The fluorine-germanium pair (F_O–Ge_Al) in sapphire (Al₂O₃) (in its lowest form at each charge) was studied in DD-r²SCAN (remark: not checked against measurements), where its P_min (q = 0), lowest principal value of the elastic dipole tensor P_ij (P > 0 for expansion) equals 13.9 eV, its intermediate principal elastic dipole component, charge 0 (sign convention: positive = expansive) equals 20.1 eV and its largest principal value of the elastic dipole tensor in charge state 0 (positive for lattice expansion) equals 24.4 eV.
Within r²SCAN+rVV10 on r²SCAN geometries, iridium interstitial in amorphous HfAl₂O₅ (mean over cells' lowest sites) (remark: not checked against measurements; a learned potential made the glass) is found to have a triple donor level (3+/2+) above E_v of 0.86 eV, a double donor level (2+/+) above E_v of 1.66 eV and a transition level (+/-) above E_v of 3.06 eV.
Within r²SCAN+rVV10, a Cl atom (bonded to Si, and to Ga of the surface; Cl-Si 2.48 Å, Cl-surface Ga 2.31 Å) of intact adsorbed Si2Cl6 on bare (10-10) face of GaN (coverage 1.01 per nm²) (remark: partly dissociated, with a bond stretched by over 18%; at best metastable, as a reacted form is lower) is found to have a height above the topmost non-hydrogen atom of the adsorbate-free surface of 1.9 Å.
An N atom (bonded to 2 C, and to Ti of the surface) of intact adsorbed pyridine on fluorinated anatase TiO₂(101), with 5.2 terminal F and 5.2 bridging F per nm² (coverage 0.86 per nm²) was studied in r²SCAN+rVV10, where its N-C bond distance equals 1.34 Å, its interatomic distance of the N-Ti bond (adsorbate to substrate) equals 2.28 Å and its height above the topmost non-hydrogen atom of the adsorbate-free surface equals 0.6 Å.
Within HSE06, the hafnium-magnesium pair (Hf_Si–Mg_Si) in β-Si₃N₄ (net spin 0 μB at charge 0 and 1 μB at charge -1) is found to have an acceptor level (0/-) above E_v of 0.90 eV and an acceptor level (0/-) below E_c of 4.87 eV.
A gain peak (mostly the umbrella of CH3 bonded to In) in the infrared difference spectrum (after less before, reacting groups only, field normal to the surface, 20 cm-1 line width) of the step O-H* + InMe3 → O-InMe2* + CH4 on OH-covered monoclinic HfO₂(-111) (2.3 terminal OH nm⁻², 2.3 bridging OH nm⁻²) (1.3 nm² cell) was studied in r²SCAN+rVV10 (remark: not checked against measurements; noisy force constants; the product may have lower forms), where its gain in integrated IR intensity per cell, taken as that of one line of matching height equals 1.2 km/mol.
Within HSE06, niobium substituting for aluminum (Nb_Al) in α-AlF₃ (space group R-3c) (remark: less sure for a partly filled d or f shell; the host's gap may be too narrow) is found to have a double donor level (2+/+) above E_v of 3.75 eV, a double donor level (2+/+) below E_c of 6.79 eV, a donor level (+/0) above E_v of 5.95 eV, a donor level (+/0) below E_c of 4.59 eV, an acceptor level (0/-) above E_v of 8.74 eV and an acceptor level (0/-) below E_c of 1.80 eV.
Within RPBE//rev-vdW-DF2, the formation of HCO* and OH* from HCOOH* on ruthenium (0001) precovered with CO at an areal density of 5.9 × 10¹⁴ cm⁻² (1.02 nm² cell) is found to have a ΔE_TS relative to the clean surface (gas-phase reference for both) of 0.46 eV.
Within CCSD(T)//ωB97X-D3(BJ), the gas-phase ion-pair formation e⁻ + GaMe2(nBu) → GaMe2⁺ + nBu⁻ + e⁻ (remark: not checked against measurements) is found to have a thermochemical reaction threshold ΔE(0 K) of 9.09 eV.
Within ωB97M-V//r²SCAN+rVV10, acetylacetone (enol) adsorbed on bare tetragonal SrTiO3(001), TiO2-ended (coverage 0.83 per nm², reacted: split into C5H7O2 (on Ti) and H (on O), 1 O-H bond opened) (remark: the real surface's reconstruction is left out; other products may be lower) is found to have a reaction energy for chemisorption from the gas, with reaction at the surface (negative = exothermic) of -2.60 eV.
An In atom (bonded to 5 O and 1 H; to 6 O without the defect; 2.23 Å from the defect) at an O vacancy holding one H (charge +1; as H on metal; the missing O was bonded to 3 In and 1 Ga; nearest metals In at 2.1 Å, In at 2.3 Å, In at 2.3 Å, Ga at 2.4 Å and Ga at 3.7 Å) in amorphous oxide with a metal composition of In:Ga:Zn = 3:2:1 was studied in r2SCAN (remark: such values missed their lab check, which had only other elements; a learned potential made the glass; the sign means little, as η is near 1), where its indium-115 quadrupolar coupling C_Q equals 287 MHz and its electric-field-gradient (EFG) asymmetry η equals 0.95.
Within PBEsol ΔSCF on r²SCAN+rVV10 geometries, an S atom (bonded to 3 O and C) of intact adsorbed MeSO3H on adsorbate-free W (110) facet (coverage 0.88 per nm²) (remark: not checked against measurements; at best metastable, as a reacted form is lower) is found to have a core-level S 2p3/2 binding-energy shift (relative to S bonded to 3 O and C in gaseous MeSO3H, after adding the adsorbate-free surface's work function) of -1.19 eV.
Within r²SCAN+rVV10 + transition-state theory with a kT/h prefactor, a Ga dangling bond (backed by three N) near the interface of Al2O3 on Al0.25Ga0.75N(0001) (0.9 Å into the Al0.25Ga0.75N from interface 1, the Ga face, (0001), of Al0.25Ga0.75N against Al2O3, total charge 0, reaction: among the atoms of Ga-F + H2O, a step that breaks Ga-F, O-Al, Al-F and O-H and forms O-H, Al-O and Al-F) (remark: one path at one site in one model; a more direct path may be much lower; not checked against measurements) is found to have a log10 of the ZPE-corrected reverse rate constant in s⁻¹ at 125 °C of 0.3 and a log10 of the ZPE-corrected reverse rate constant in s⁻¹ at 400 °C of 5.7.
Within r2SCAN, rhodium interstitial in amorphous Sc₂O₃ (charge +3, mean over cells' lowest sites) (remark: a learned potential made the glass) is found to have a QTAIM charge of Rh of 1.24 e and a M_tot of 0.0 Bohr magnetons.
Within r²SCAN+rVV10//rev-vdW-DF2, the reaction Al(CH3)2Cl* + NiCl2* → Al(CH3)2Cl2* + NiCl* on Al/Ni-terminated NiAl(110) (remark: the same calculation in rev-vdW-DF2 missed its lab check; further bonds break past the saddle) is found to have an activation energy relative to the separately adsorbed reactants of 0.35 eV.
Within HSE06 on r²SCAN geometries, an O atom (bonded to 1 In, 1 Ga and 1 Zn; to 1 In, 1 Ga and 2 Zn without the defect; 2.80 Å from the defect) at an O vacancy (charge +2; the missing O was bonded to 2 In, 1 Ga and 1 Zn; nearest metals Ga at 2.1 Å, Zn at 2.4 Å, In at 2.4 Å, In at 2.7 Å and Ga at 3.0 Å) in amorphous oxide with a metal composition of In:Ga:Zn = 2:1:2 (remark: such values missed their lab check; a learned potential made the glass; includes a lasting rearrangement of the glass) is found to have a C_Q (e²qQ/h) of ¹⁷O of 3.95 MHz.
Within RPBE on rescaled r²SCAN geometries, an isolated [110] wire in vacuum, 0.8 nm in diameter, of ScAl₂ (space group Fd-3m) (15 atoms per repeat, as Al10Sc5) (remark: not checked against measurements) is found to have a formation energy per atom relative to the parent bulk crystal at 0 K of 0.810 eV atom⁻¹ and an excess energy per unit nominal surface area at 0 K of 1.41 J m⁻².
Within RPBE on rescaled r²SCAN geometries, a substrate-free layer, 3.11 nm thick, parallel to the (110) plane of Al₂Cu (space group I4/mcm) (29 atomic layers, both faces Al-terminated and cut 1.35 Å above the next Al layer, with 4.9 F atoms/nm² adsorbed in an ordered layer on the top face) (remark: this method missed its lab check on elements' work functions) is found to have an average work function of the top and bottom surfaces of 4.25 eV.
the reaction Al(CH3)3* → Al(CH3)2* + CH3* on Mo(321) precovered with 7.2 CH3 per nm² (1.11 nm² cell) was studied in rev-vdW-DF2 (remark: this method missed its lab check on clean surfaces' barriers; the saddle has no imaginary mode on a rigid slab; the layer rearranges into a higher form than its reference, and a lower one may exist; the search may have missed a lower arrangement of the layer; it binds differently on the clean surface; the clean surface's value is doubtful), where its ΔE_TS relative to the clean surface (gas-phase reference for both) equals 2.63 eV.
The carbon-rhenium pair (C_S–Re_Mo) in 2H-MoS₂ (space group P6₃/mmc) (2H polytype, at the measured lattice, charge +1, Cs symmetry, local vibrational mode: the highest of 3) was studied in r2SCAN, where its mode kinetic energy fraction on the defect C equals 0.94, its kinetic energy fraction of the mode localized on a Mo neighbor at 2.02 Å from the defect C equals 0.03 and its polar angle θ of the displacement relative to c (defect C) equals 88 deg.
Within HSE06 on r²SCAN geometries, an O atom (neighbours Zn at 1.95 Å (which has 5 O), Zn at 1.97 Å (4 O), Zn at 2.00 Å (5 O), In at 2.14 Å (6 O); 3.02 Å from the defect) at an O vacancy with one H 2.7 Å away (charge 0; as H on metal; the missing O was bonded to 1 In and 3 Zn; the metals nearest to the vacant site are Zn at 1.8 Å, Zn at 1.9 Å, Zn at 1.9 Å, In at 2.6 Å and In at 2.9 Å) in amorphous In-Zn oxide (In:Zn = 1:2) (remark: not checked against measurements; a learned potential made the glass; it may ionize in a larger cell; this form is never the stable one in HSE06) is found to have an isotropic ¹⁷O hyperfine constant a_iso of -33.7 MHz, a ¹⁷O HFC tensor principal value of least magnitude of -27.0 MHz, an intermediate-magnitude principal component of the oxygen-17 hyperfine interaction of -27.1 MHz and a largest-magnitude principal value of the ¹⁷O hyperfine tensor of -47.1 MHz.
Within r²SCAN ΔSCF on r²SCAN+rVV10 geometries, a surface Y atom (bonded to 5 O, and to F and O of the adsorbate; 1.6 Å below the adsorbate-free surface's top heavy atom) beside the adsorbed product of the step OH* + CF3COOH → O2CCF3* + H2O on (111) facet of Y₂O₃ in the bixbyite structure, hydroxylated to 3.1 bridging OH per nm² (coverage 0.52 per nm²) (remark: its lab check passed, but had no case like this; the product may have lower forms; less sure for a transition metal in a compound) is found to have an E_B(Y 3d5/2) − E_B(substrate Y 3d5/2) of 0.27 eV, an initial-state component of the Y 3d5/2 binding energy shift with respect to the substrate line of 0.26 eV and a ΔBE_final(Y 3d5/2) vs. substrate peak of 0.01 eV.
the intermediate species in Sc–N bond rupture via HCl attack on Sc(OH)F(H₂O)-NHSc(OH)₂(H₂O) (a molecular model of ScN) in aqueous medium (3 further explicit waters, etchant at 1 mol/L, its parts already together, a path on which the metal first binds the new group; at this point: with the bond whole and a new group other than water on the metal) was studied in B3LYP-D4/C-PCM, where its distance between the central Sc and the leaving N equals 2.204 Å, its interatomic distance between Sc and Cl in the new bond equals 2.539 Å and its angle subtended at the central atom by the added group and the leaving group equals 161 deg.
The magnesium-vacancy pair (Mg_Ga–Vac_Ga) in monoclinic Ga₂O₃ (on the Ga site with 4 O neighbours at a mean 1.84 Å and the Ga site with 4 O neighbours at a mean 1.84 Å, net spin 1 μB at charge +1 and 2 μB at charge 0, in a metastable form at charge 0) was studied in DD-r²SCAN (remark: the same atoms are lower as another defect; one charge is never the lowest (negative U); the pair isn't bound at some charges; such values missed their lab check), where its relaxation energy in charge state +1, from the equilibrium geometry of charge state 0 equals 1.71 eV.